formula & system & theory & kinetic energy of Br along the surface normal at t = 16.19 fs [eV] & kinetic energy of Br along the surface normal at t = 31.59 fs [eV] & kinetic energy of Br along the surface normal at t = 53.59 fs [eV] & kinetic energy of Br along the surface normal at t = 77.79 fs [eV] & kinetic energy of Br along the surface normal at t = 110.79 fs [eV] \\
\hline
Br-substituted H:Si(100)-(2×1) (3.4 Br/nm² replacing H, originally one H per dimer atom) & recoil ejection of Br from the surface, single recoil event of 5.018 eV, outermost Br knocked outward at 0° to the surface normal, 1 Br-Si bond to the substrate, 1.18 nm² supercell at 0 K & r²SCAN molecular dynamics & 4.18 & 3.14 & 2.00 & 1.19 & 0.75 \\